Task: estimate the PBEsol result for the (010) surface of Ba2GeNAs (P21/m) (4.2 Å film).
Answer: CBM depth below vacuum 2.45 eV

Q: What does HISS give for the (11-20) surface plane of HgZn2S3 (P3m1) (5.8 Å thin film)?
A: The CBM depth below vacuum is 3.64 eV.

Q: What does r²SCAN give for the (010) surface plane of Cs2AgVS4 (Fddd) (13.9 Å thin film)?
A: The CBM depth below vacuum is 3.45 eV.

Task: estimate the HSE06 result for the (001) surface plane of LuNbO4 (C2/m) (20.2 Å thin film).
Answer: CBM depth below vacuum 3.86 eV

Q: What does LDA give for the (11-20) surface plane of LaSeF (P63/mmc) (8.4 Å thin film)?
A: The CBM depth below vacuum is 3.21 eV.

Task: estimate the mBEEF result for a freestanding sheet of rhombohedral CrCl3 (thickness of 2 layers).
Answer: CBM depth below vacuum 5.15 eV

Task: estimate the MS1 result for a freestanding sheet of SnBiSbTe4.
Answer: CBM depth below vacuum 4.34 eV

Task: estimate the v2-sregTM result for the (10-11) surface of InGeBr3 (R-3) (12.2 Å film).
Answer: CBM depth below vacuum 3.43 eV

Q: What does HSE12s+SOC give for a film with its surfaces parallel to the (001) planes of Lu2ZrO5 (around 11 Å in thickness, indices relative to the ordered structure's axes, outermost Lu exchanged for La)?
A: The CBM depth below vacuum is 0.68 eV.

Task: estimate the r²SCAN result for a sheet of TiGeTe4.
Answer: CBM depth below vacuum 4.14 eV

Q: What does LDA give for the (11-20) surface plane of Rb2LiIrH6 (P-3m1) (11.8 Å thin film)?
A: The CBM depth below vacuum is 1.53 eV.

Q: What does r²SCAN give for a sheet of Ga8Te3Se5 (remark: doubtful)?
A: The CBM depth below vacuum is 3.91 eV.

Q: What does PBEsol give for the neutral V_Zn defect in a sheet of ZnBr2 (36-atom supercell)?
A: The CBM depth below vacuum is 5.37 eV.

Q: What does r²SCAN give for the (100) surface of FrK2CrO4 (I-42m) (6.4 Å film)?
A: The CBM depth below vacuum is 1.04 eV.

Task: estimate the r²SCAN result for the (10-10) surface plane of Li3CeBi2 (P-3m1) (12.1 Å thin film).
Answer: CBM depth below vacuum 3.55 eV

Task: estimate the HSE06 result for the (010) surface of Cd2HgSSe2 (Cmc21) (7.4 Å film).
Answer: CBM depth below vacuum 4.24 eV

Task: estimate the HSE06 result for the (010) surface plane of AuSn4Sb3 (Pmn21) (8.0 Å thin film).
Answer: CBM depth below vacuum 4.15 eV

Task: estimate the LAK result for the (11-20) surface plane of SrGaSiH (P3m1) (8.3 Å thin film).
Answer: CBM depth below vacuum 3.30 eV

Task: estimate the optB88-vdW result for a freestanding sheet of NiCuC4N4.
Answer: CBM depth below vacuum 5.74 eV

Task: estimate the r²SCAN result for the (311) surface plane of cubic CaF2 (6.5 Å thin film).
Answer: CBM depth below vacuum 1.44 eV

Q: What does HISS give for the (010) surface plane of MgPb2SSe2 (Imm2) (8.8 Å thin film)?
A: The CBM depth below vacuum is 3.28 eV.

Task: estimate the LDA result for the (100) surface of KLiZnTe2 (C2/m) (12.0 Å film).
Answer: CBM depth below vacuum 2.62 eV

Q: What does HSE06 give for the (110) surface of YMoN3 (P21/m) (6.0 Å film)?
A: The CBM depth below vacuum is 3.45 eV.

Q: What does LDA give for the (100) surface plane of Zr2TiGeO8 (Imm2) (9.9 Å thin film)?
A: The CBM depth below vacuum is 5.66 eV.